Computed values

With DFT-PBEsol, we obtain for Ga-site In (InGa) (4-fold site) in Ga2Al4N3P3 [P3m1] (1 out of 8) a substitutional energy of 1.21 eV.

With DFT-HSE06, we obtain for ScHfAg [Pnma] a density of states N(E) averaged over approximately E_F ± 0.4 eV of 0.876 states/eV per atom.

With DD-r2SCANH, we obtain for Br-site Cl (ClBr) (site 1 of 2) in CsYIn2Br6 [R3] (1 out of 18) a theoretical largest spacing between adjacent energy levels near the Fermi level of 4.612 eV and a theoretical HOMO-LUMO gap of 4.612 eV.

Calculations on the (1 1 0) face of Sc3Zr [P4/mmm] (11.3 Å thick film) with DFT-r2SCAN yield a γ_surf of 1.27 J/m^2.

With DFT-PBEsol, we obtain for HfZn3Al2Ga [C2/m] a formation enthalpy of -0.16 eV/atom.

Calculations on W substituting for Sc in ScHf4Zn5 [P4/mmm] (1 in 4) with DFT (LDA) yield a density of states N(E) averaged over approximately E_F ± 0.4 eV of 0.538 states/eV per atom.

With BEEF-vdW, we obtain for the (1 0 0) face of Ti5Si [Cmmm] (5.9 Å thick film) (remark: doubtful: it includes the strain energy of another functional's geometry) a γ_surf of 1.79 J/m^2.

With DFT-r2SCAN, we obtain for Bi substituting for As in La2Pt3As [Fmmm] (1 in 6) a substitutional energy of 1.56 eV.

With PBEsol+SOC, we obtain for Na3Li3Zn2NiO6 [P31m] a net magnetization of 0.13 Bohr magnetons per atom.

Calculations on the (001) surface of MgV2O6 [C2/c] (10.8 Å film) with DFT-HSE06 yield a theoretical energy band gap of 4.49 eV.

With DFT-r2SCAN, we obtain for Ca-site Fe (FeCa) in pyrochlore calcium pyrotantalate (1 out of 8) a lattice constant a of 10.43 Å, an average nearest-neighbor distance at the 2-coordinate dopant site of 1.918 Å and a change in cell volume per atom of -0.672 %.

With DFT-r2SCAN, we obtain for a (001) film of BaCaSn (roughly 10 Å in thickness, outermost Ba sites occupied by Pd) a density of states N(E) averaged over approximately E_F ± 0.2 eV of 0.489 states/eV per atom.

Calculations on Pb-site Ge (GePb) (3-fold site) in minium (lead tetroxide) (1 out of 12) with SevenNet-l3i5 (machine-learned potential) yield a substitutional energy of -0.21 eV.

With rev-vdW-DF2, we obtain for a neutral Be vacancy in BeH2 [I-42d] (48-atom cell, Be-rich) (remark: doubtful: it includes the strain energy of another functional's geometry) a defect formation energy of 2.47 eV.

With DFT-PBEsol, we obtain for a neutral vacant Ga site (VGa) in Zr4GaC2 [Cmcm] (42-atom simulation cell, with respect to the elemental phases) a defect formation energy of 2.74 eV.

Calculations on Mg substituting for Cu (site 2 of 2) in Ni2Ag2Cu2Al9 [P3m1] (1 in 6) with DFT-r2SCAN yield a substitutional energy of 1.76 eV.